## CoAl(BO3)2 (space group P21/c, no. 14), no spin
r²SCAN results
volume: 7.9 Å³/atom

## AcTaO4 (space group I41/a, no. 88)
r²SCAN results
volume: 15.3 Å³/atom

## Mn3Co2 (space group I4/mmm, no. 139)
r²SCAN results
volume: 12.1 Å³/atom

## monoclinic GaAlO3 (space group C2/m, no. 12)
HSE results
volume: 9.8 Å³/atom